TaCl5 adsorbed on GaN(0001), with NH2 on three in four of the top Ga atoms and NH3 on the rest, coverage 0.95 per nm², intact; r2SCAN+rVV10 (remark: the slab has an unscreened polarization field); shortest interfacial Ta-N bond, adsorbate Ta to substrate N: 2.59 Å; shortest H···Cl hydrogen-bond distance (surface N-H donor): 2.47 Å; maximum change in Ta–Cl bond length upon adsorption: 0.058 Å